Simulation summary

Q: What does DFT-r2SCAN give for Pt solute in zirconium monocarbide (Fm-3m, No. 225) (chemical-potential range limited by precipitation of the pure elements or by vacancies forming spontaneously, without other compounds as competing phases) (remark: this method missed its lab check; this route is in doubt)?
A: The equilibrium activation energy for diffusion by the Zr vacancy mechanism, relative to its most stable site (Zr-rich limit) is 12.48 eV and the equilibrium activation energy Q for diffusion via Zr vacancies in the C-rich limit, measured from its lowest-energy site is 9.27 eV.

Q: What does PBEsol on r2SCAN geometries give for Zn solute in zirconium diboride (P6/mmm, No. 191) (chemical-potential range limited by precipitation of the pure elements or by vacancies forming spontaneously, without other compounds as competing phases) (remark: the same calculation in r2SCAN missed its lab check; may not be converged with the cell's size; this route is in doubt)?
A: The equilibrium activation energy for diffusion by the Zr vacancy mechanism, relative to its most stable site (Zr-rich limit) is 13.95 eV and the equilibrium activation energy Q for diffusion via Zr vacancies in the B-rich limit, measured from its lowest-energy site is 7.20 eV.